Simulation summary

Calculations on SrTiGe (space group P4/nmm) (on the lattice of SrMnGe) with PBEsol+DMFT yield a computed Eg of 0.0 eV.

Calculations on GaFe6Ge (space group P4/mmm, #123) with r²SCAN+rVV10 yield a computed Eg of 0.0 eV.

Calculations on Ba2Br5 (space group Ibam) (-1.5% biaxial strain in the (001) plane) with rev-vdW-DF2 yield a computed Eg of 0.0 eV.

Calculations on SnAuCu (space group P42/mmc, #131) with HISS+SOC yield a computed Eg of 0.0 eV.

Calculations on GePbS4 (space group I-4, #82) with r²SCAN yield a computed Eg of 1.4 eV.

Calculations on Hf2TaCN2 (space group I4mm) (on the lattice of Hf2ZrCN2) with HSE yield a computed Eg of 0.0 eV.

With LDA, we obtain for Ga4NP3 (space group P3m1, #156) a computed Eg of 0.0 eV.

Calculations on Nb2CuCS2 (space group P3m1) (-1.5% biaxial strain in the (11-20) plane) with r²SCAN yield a computed Eg of 0.0 eV.

Calculations on Mn3Ir3CrV (space group P-6m2, #187) (+1% strain applied along the [11-20] axis) with GGA-PBEsol yield a computed Eg of 0.0 eV.

Calculations on ordered MgNi2As0.5P1.5 (space group Amm2, #38) (under +1.8% shear between [100] and [001]) with r²SCAN yield a computed Eg of 0.0 eV.

With r²SCAN, we obtain for CuRuMo6 (space group Pm-3, #200) a computed Eg of 0.0 eV.

Calculations on Ga3CuMg2 (space group Pmm2, #25) with HSE12+SOC yield a computed Eg of 0.0 eV.